According to r2SCAN on r2SCAN+rVV10 geometries, 2H-phase WSe2 (P63/mmc) with 1.56% Cl-for-Se substitution (dopant concentration 5.0×10²⁰ cm⁻³) (layered bulk, neutral dopants in a periodic supercell, undoped r2SCAN+rVV10 lattice parameters, without SOC) (remark: not checked against measurements) has a Fermi level above the conduction band edge (undoped host with as many electrons in jellium) of 0.133 eV.
According to LAK on r2SCAN geometries, CdTe (space group F-43m) doped with 4.5×10²⁰ cm⁻³ Cl occupying 3.12% of the Te sublattice (non-SOC calculation, ordered array of charge-neutral dopants, undoped r2SCAN+rVV10 cell parameters) (remark: not checked against measurements) has a Fermi level above the conduction band edge (undoped host with as many electrons in rigid bands) of 0.967 eV and a density of states at the Fermi level (undoped host with as many electrons in rigid bands) of 2e+21 per eV per cm³.
According to TASK on r2SCAN geometries, AlP (space group F-43m) doped with 7.6×10²⁰ cm⁻³ Sn occupying 3.12% of the Al sublattice (periodically doped with neutral impurities, r2SCAN cell parameters from before doping, excluding SOC) (remark: not checked against measurements) has a Fermi level above the conduction band edge of 0.341 eV.
At the LAK on r2SCAN geometries level, SnO2 (P42/mnm) with I on 2.08% of the O sites (1.1×10²¹ cm⁻³) (periodic array of neutral dopants, at the undoped r2SCAN lattice, site symmetry m, no spin-orbit coupling) (remark: not checked against measurements; another form is close in energy, and other methods may prefer it) shows a Fermi level above the conduction band edge (undoped host with as many electrons in rigid bands) of 1.250 eV and a density of states at the Fermi level (undoped host with as many electrons in rigid bands) of 1.8e+21 per eV per cm³.